Calculated properties

Calculations on CsLaSn2O6 (P4/mmm, No. 123) (-1.5% uniaxial strain parallel to [001]) with PBE0@PBE yield a computed Eg of 3.46 eV.

Calculations on orthorhombic Bi2Se3 (Pnma, No. 62) (+0.75% [010]/[001] shear strain) with PBEsol yield a strain energy per atom of 0.132 meV/atom and a shear stress component of 0.200 GPa.